Calculated properties

[transition-state theory on r2SCAN+rVV10 (no better than guessing on published processes)] pristine Ru(0001) compared to a-SiO2 with a surface OH density of 4.1 per nm², initial uptake of tricarbonyl(trimethylenemethane)ruthenium after the inhibitor trimethoxy(propyl)silane (100 Pa; a full layer wherever it stays), precursor gas at 10 Pa (remark: this method missed its lab check on sticking probabilities; first steps on ideal surfaces, not a film's selectivity; one patch of a glass that a learned potential made; the limits are for a further step that takes 1 s or no time; the reference surface relaxed to a lower form; the slab has a lower form; this approach missed its lab check on selectivity; uptake on Ru(0001) may be too high): lower bound on log10(r_uptake on Ru(0001) / r_uptake on SiO2) at 250 °C = 1.1, lower bound on log10(r_uptake on Ru(0001) / r_uptake on SiO2) at 350 °C = 1.0, maximum log10 ratio of uptake rates, Ru(0001) over SiO2, at 250 °C (upper bound) = 2.6, maximum log10 ratio of uptake rates, Ru(0001) over SiO2, at 350 °C (upper bound) = 4.3